Computed values

With HISS, we obtain for a Si vacancy near the SiO2/4H-SiC(11-20) interface (3.8 Å into the 4H-SiC from interface 1, at a site bonded to 4 C, Fermi level at the VBM of 4H-SiC, against Si) (remark: one site in one model; the defect moves or rebonds away from this site; not checked against measurements) an E_f (q = +2) of 4.15 eV, an E_f (q = +1) of 5.43 eV and an E_f (q = 0) of 7.78 eV.
Calculations on Al- and H-doped o-ZrO2 (Pca2₁), Al on 3.12% of cation sites and H on 1.56% of anion sites (stress-free, one Zr31AlO63H SQS, homogeneous ferroelectric reversal along the tetragonal-mediated path) with HSE06 on r2SCAN+rVV10 geometries yield a calculated band gap (at the transition state) of 5.5 eV.
With PBEsol on r2SCAN geometries, we obtain for vacancy-mediated Ag diffusion in Nb (niobium metal) (Im-3m) (replacing niobium, with a niobium-site vacancy as its partner) (remark: not checked against measurements) a migration barrier in all three dimensions of 0.90 eV, a highest transition-state energy among the impurity hops, referenced to the ground-state impurity–vacancy complex of 0.90 eV and a solute–vacancy binding energy (positive = attractive) of 0.20 eV.
Calculations on the reaction Hf* + 4 F* + 4 HI(g) → Hf vacancy + HfI4(g) + 4 HF(g) at a top Hf atom (originally bonded to 6 F) on a-HfOF2 (cell area 1.39 nm²) with RPBE//r2SCAN+rVV10 (remark: r2SCAN+rVV10 missed its lab check on which materials etch; one site of one small amorphous model) yield an overall reaction energy per atom removed of 2.24 eV.
Calculations on a surface Ti atom (bonded to 8 Si, and to F of the adsorbate; 0.1 Å above the adsorbate-free surface's top heavy atom) beside reacted SiMe3F (split into C3H9Si (on Si and Ti) and F (on Ti)) on clean C54-TiSi2(001) (surface coverage 0.64 nm⁻²) with r2SCAN ΔSCF on r2SCAN+rVV10 geometries (remark: its lab check passed, but had no case like this; the thin slab distorts; the surface is metastable, as it has a lower form; its calibration, in a metal, may not carry over; other products may be lower) yield a Ti 2p3/2 binding energy (referenced to the Fermi level, calibrated to one measured line) of 454.51 eV.
With HSE06 on r2SCAN geometries, we obtain for an O atom (bonded to 3 Ga; 3.39 Å from the defect) at an O vacancy (charge 0; the missing O was bonded to 3 Ga; nearest metals Ga at 1.6 Å, Ga at 1.8 Å, Ga at 2.1 Å, Ga at 3.1 Å and Ga at 3.3 Å) in amorphous Ga2O3 (remark: such values missed their lab check; a learned potential made the glass) a ¹⁷O quadrupole coupling C_Q (eQV_zz/h) of 5.33 MHz.
Calculations on the Si2Cl6* → 2 SiCl3* step on the Si-terminated TaSi2(10-12) surface at a precoverage of 6.5 CH3 per nm² (A = 1.53 nm²) with RPBE//rev-vdW-DF2 (remark: the surface itself rearranges; the barrier may be too low, as DFT didn't follow the whole path; the reactant is unbound in this method, so this means little) yield a transition-state energy relative to the adsorbed reactant of 2.43 eV.
With r2SCAN+rVV10, we obtain for non-polar orthorhombic (Pbcn) Hf0.75Zr0.25O2 with La on 6.25% of the cation sites and compensating vacancies on 1.56% of the O sites (stress-free, one quasi-random Hf23Zr7La2O63 cell) an effective coordination of La atoms of 6.1, a mean bond distance of La to its bonded neighbours of 2.386 Å, an effective coordination of Hf atoms of 5.7, a mean bond distance of Hf to its bonded neighbours of 2.084 Å, an effective coordination of Zr atoms of 5.5 and a mean bond distance of Zr to its bonded neighbours of 2.082 Å.